Calculated properties

We ran DFT-r2SCAN on the (111) CoMn3As3 surface (Pnma, #62) and found that its specific surface energy is 0.8 J/m². We ran r2SCAN+rVV10 on HfGe7Si4Se24 (P1, #1) and found that its enthalpy of formation is -0.4 eV atom⁻¹. When LiBTeO5 (P-1) is calculated with DFT-r2SCAN, the ρ is 4.81 g/cm^3, the energy above the lowest-energy combination of other phases is 0 meV atom⁻¹ and the cohesive energy per atom is 4.80 eV atom⁻¹. We ran an estimate of Ce³⁺'s light (r2SCAN+U ΔSCF and a learned potential's force constants) on AlSrLiN2 (P21/c, #14) and found that its estimated Ce³⁺ Stokes shift is 0.30 eV and its estimated FWHM of each of the two Ce³⁺ emission bands at 300 K is 229 meV. We ran DFT-HSE06 on alpha-diarsenic triselenide and found that its computed bandgap is 2.2 eV. As measured, As2Se3 (P21/c) has a band gap of 1.8 eV. We ran r2SCAN+rVV10 on KPb12MoS14 (R-3) and found that its volume per atom is 26 A^3/atom. We ran DFT-r2SCAN on the (010) WTa2N5 surface (C2/m, #12) and found that its specific surface energy is 1.2 J/m². We ran DFT-r2SCAN on Ti12Zn5LiO30 (Cm, #8) and found that its bulk modulus is 159 GPa.